Computed values

At the PBE level, SnFe3Ge2 in P-6m2 (spins ferromagnetic) shows a net moment of 0.71 μB/atom. According to r2SCAN, Co2Pt2SiGe in P-6m2 has a density of states within about 0.2 eV of the Fermi level of 0.342 states/eV per atom, a spin polarisation near the Fermi level of -19.46 % and a largest spin moment on one atom of 1.670 μB.